First-principles data

rhombohedral LaBiO₃ in R3̄, #148 was studied in SCAN0, where its calculated energy gap equals 5.02 eV. Within GGA-PBEsol, orthorhombic HfSi₂C₃ in Pmm2, #25 is found to have a bulk modulus K of 188 GPa. trigonal SrZn₂F₆ in P3̄1m, #162 (+1% uniaxial strain along [1-100]) was studied in PET-MAD-S 1.6 (machine-learned potential), where its average volume per atom equals 14.2 Å3/atom. trigonal Sc₃Zn₂Al in P3̄m1, #164 was studied in r²SCAN (remark: without LO-TO splitting), where its top zone-centre optical mode equals 324 1/cm. Within r2SCANh, orthorhombic Fr₄AgBr₃ in Cmmm, #65 is found to have a calculated smallest direct gap of 2.863 eV. Within r²SCAN, KNaSe6At2 in R3 is found to have a formation energy of -0.35 eV per atom. hexagonal Ti₄AlC₂S in P6̄m2, #187 was studied in GGA-PBEsol (remark: without LO-TO splitting), where its top zone-centre optical mode equals 648 1/cm. cubic BaTaO₃ in Pm3̄m, #221 was studied in HSE03+SOC, where its average volume per atom equals 13.6 Å3/atom. In the lab, ZnS (phase not stated) shows a band gap of 3.7 eV (298 K). Within HSE06, 15R-ZnS in R3m, #160 is found to have a calculated energy gap of 3.45 eV. Within HSE12s, tetragonal Sr₂Fe₂OSe₂F₂ in I4/mmm, #139 (at 12 GPa) is found to have a highest spin magnetic moment among all atomic sites of 3.623 Bohr magnetons. Within LDA, TiAu2Al in Fm-3m (remark: doubtful: the average over energy may be far from the value at the Fermi level itself, and can even change the other way) is found to have an electronic density of states near the Fermi level (within about 0.2 eV) of 0.577 states/eV per atom. K4BeP2 in R-3m was studied in evGW0@r2SCAN, where its calculated energy gap equals 2.64 eV.